Calculated properties

Al2 Cd2 Se6 Zn1 (P1, #1) by HSE06 (remark: doubtful: it includes the strain energy of another functional's geometry) -> energy of mixing from Zn3Al2Se6 and Cd3Al2Se6 in the R3 structure 1.483 meV/atom
Ga1 Sb3 Se4 Te2 (Cm, #8) by HSE06+D3(BJ) -> calculated band gap 0.74 eV